Simulation summary

Q: What does HSE give for monoclinic Br2 Cl1 I3 Rb2 Zr1 (Cm) (+1% uniaxial strain along [001])?
A: The atomic volume is 41 A^3/atom.

Task: estimate the GGA-PBEsol result for rhombohedral ordered In0.375Ga0.625P0.25As0.75 (R3m) (-0.8% biaxial strain in the (0001) plane).
Answer: atomic volume 24 A^3/atom

Q: What does SevenNet-l3i5 (machine-learned potential) give for tetragonal ordered FeAl0.5Ga0.5Ge (P4mm)?
A: The atomic volume is 15 A^3/atom.

Task: estimate the r²SCAN result for ReAlSn (I4mm).
Answer: atomic volume 16 A^3/atom

Q: What does TM give for LuTeH (P-6m2)?
A: The atomic volume is 18 A^3/atom.

Q: What does SevenNet-l3i5 (machine-learned potential) give for hexagonal Cu1 In1 Zr1 (P6_3mc) (remark: doubtful: it relaxed to a cell whose proportions differ from the given one's by over 8%)?
A: The atomic volume is 19 A^3/atom.

Q: What does HSE give for Mg2Cu6C (Fm-3m)?
A: The atomic volume is 13 A^3/atom.

Task: estimate the MS-PBEl result for Ni3PdIn8 (Pm-3m).
Answer: atomic volume 20 A^3/atom

Q: What does r2SCAN+D4 give for CsK3Au2Sb2 (Pm)?
A: The atomic volume is 36 A^3/atom.

Task: estimate the GGA-PBEsol result for tetragonal La2 O2 P1 Sb1 Zn2 (P4mm).
Answer: atomic volume 19 A^3/atom

Task: estimate the PET-OMat-S (machine-learned potential) result for tetragonal Co2 Ir1 Nb1 (P4/mmm).
Answer: atomic volume 13 A^3/atom

Q: What does GGA-PBEsol give for orthorhombic ordered Hf1.5Ti0.5CN (Pmm2)?
A: The atomic volume is 11 A^3/atom.

Q: What does MACE-MPA-0 (machine-learned potential) give for inverse Heusler Mn2FeGa (F-43m)?
A: The atomic volume is 12 A^3/atom.

Q: What does r²SCAN give for Ta2MoC2Si (I4mm)?
A: The atomic volume is 13 A^3/atom.

Q: What does GGA-PBEsol give for tetragonal Cu1 Hg1 Na1 Se4 Sn1 (I-4) (+1.2% biaxial strain in the (110) plane)?
A: The atomic volume is 27 A^3/atom.

Q: What does EAM (force field) give for WAl3 (P4/mmm)?
A: The atomic volume is 17 A^3/atom.

Task: estimate the GGA-PBEsol result for Er2BiTe (R-3m) (at 1.5 GPa).
Answer: atomic volume 30 A^3/atom

Task: estimate the GGA-PBEsol result for rhombohedral Al2 In1 Ni3 (R-3m).
Answer: atomic volume 14 A^3/atom

Q: What does HSE give for hexagonal ordered RbAgSe0.5Te0.5 (P-6m2)?
A: The atomic volume is 33 A^3/atom.

Task: estimate the r2SCAN+rVV10+SOC result for rhombohedral ordered Cd0.6Zn0.4S0.2Se0.8 (R3m).
Answer: atomic volume 25 A^3/atom

Q: What does WC give for orthorhombic Ru1 Si1 Y2 (Amm2)?
A: The atomic volume is 21 A^3/atom.

Task: estimate the BEEF-vdW result for CaPt5Bi6 (R32).
Answer: atomic volume 26 A^3/atom

Q: What does optB88-vdW give for orthorhombic Ag1 Na1 Rb2 Se4 Ti1 (C222)?
A: The atomic volume is 31 A^3/atom.

Task: estimate the rVV10 result for triclinic Cl5 H2 In1 (P1).
Answer: atomic volume 23 A^3/atom

Q: What does DFT-LDA give for MgCdZn2O4 (I-4m2) (+3% biaxial strain in the (001) plane)?
A: The atomic volume is 11 A^3/atom.

Q: What does r2SCAN+rVV10 give for tetragonal Ge1 N2 O1 Ti1 (I4mm)?
A: The atomic volume is 14 A^3/atom.

Task: estimate the LAK result for monoclinic I4 In1 K1 Rb2 (P2/m).
Answer: atomic volume 48 A^3/atom

Q: What does GGA-PBEsol give for monoclinic Cu2 Ni1 Sn4 (C2/m) (+2% uniaxial strain along [001])?
A: The atomic volume is 19 A^3/atom.

Q: What does GGA-PBEsol give for monoclinic La1 Lu1 Nb2 O8 (Cm) (+2% biaxial strain in the (001) plane)?
A: The atomic volume is 14 A^3/atom.

Task: estimate the GGA-PBEsol result for triclinic Au1 Ca1 F5 (P-1) (+0.5% biaxial strain in the (001) plane).
Answer: atomic volume 18 A^3/atom

Q: What does r²SCAN give for cubic C1 Hf1 N3 Zr3 (Pm-3m)?
A: The atomic volume is 12 A^3/atom.

Q: What does optB88-vdW give for tetragonal Ba1 P2 Pd2 (I4/mmm)?
A: The atomic volume is 21 A^3/atom.